GGA-PBEsol run on SnRhLi2 (#216) finished: density = 6.55 g/cm³, states at Fermi level = 0.45 per eV per atom
r²SCAN+rVV10 run on RaLiBr3 (#167) finished: lowest optical vibration at Γ = 4 cm⁻¹, highest vibration at Γ, with the longitudinal shift = 304 cm⁻¹, mean frequency of the polar vibrations = 50 cm⁻¹
GGA-PBEsol run on In2RhZr2Li (#123) finished: formation energy = -0.46 eV per atom
r2SCAN meta-GGA run on TlAu4Sr (#216) finished: formation energy = -0.41 eV per atom
r2SCAN meta-GGA run on GaTl2NaF6 (#4) finished: magnetic moment = 0.00 μB per atom
harmonic phonons (r²SCAN+U, with PBEsol+U's Born charges) run on layered LiFeO2 (R-3m) finished: lowest optical phonon at Γ (negative if imaginary) by r2SCAN+U = 214 cm⁻¹, highest phonon at Γ without the LO shift by r2SCAN+U = 564 cm⁻¹, lowest phonon among the waves that double the cell (negative if imaginary) by r2SCAN+U = 81 cm⁻¹, most imaginary phonon (negative, or 0 if there is none) by r2SCAN+U = 0 cm⁻¹, top of the phonon spectrum by r2SCAN+U = 632 cm⁻¹, mean phonon frequency by r2SCAN+U = 354 cm⁻¹
r²SCAN, for the best-conducting or the mean polarisation run on SrHg3 (P63/mmc) finished: energy of the lowest plasmon for the best-conducting or the mean polarisation = 6.67 eV
r²SCAN+rVV10 run on silver cadmium iodide (#121) finished: density = 5.41 g/cm³, energy above competing phases = 21 meV/atom, cohesive energy = 2.36 eV/atom